First-principles data

Formula & Space group & System & Theory & DOS near EF (about ±0.2 eV) [states/eV per atom] \\
\hline
orthorhombic Nb2MoSi6 & C222, no. 21 & (001) facet, film 13.1 angstroms in thickness & DFT (r2SCAN) & 0.527 \\